First-principles data

RPBE predicts that a (110)-oriented surface of calcium zinc oxide Ca₄ZnO₅ in I4/m, no. 87 (21.1 Å thick film) has an ionization energy of 3.0 eV.

DFT (LDA) predicts that the (111) surface of L12 AlFe3 in Pm-3m (4.2 Å film) has an E_vac − EF of 4.9 eV.